Computed values

Q: What does r2SCAN+rVV10 give for the (22-1) surface of NaSbSe2 [C2/c, #15]?
A: The surface energy per unit area is 0.4 J/m2.